Simulation summary

Crystal  Case  Theory  Vibrational frequency of B in the fixed host (lowest of three modes) [cm⁻¹]  Vibrational frequency of B in the fixed host (middle of three modes) [cm⁻¹]  Vibrational frequency of B in the fixed host (highest of three modes) [cm⁻¹]
B* on Al-terminated Al<sub>3</sub>Ti(110)  1.4 boron atoms per square nanometre, energetically most favourable site  rev-vdW-DF2  312  448  464